crystal & space group & functional & remark & energy of mixing from ZnS and ZnSe in the F-43m structure [meV/atom] \\
\hline
Zn2SeS & P-4m2 & PET-OMat-S (machine-learned potential) & - & 10.06 \\
cubic ordered ZnSe$_{0.75}$S$_{0.25}$ & P$\bar{4}$3m & WC & doubtful: it includes the strain energy of another functional's geometry & 7.222 \\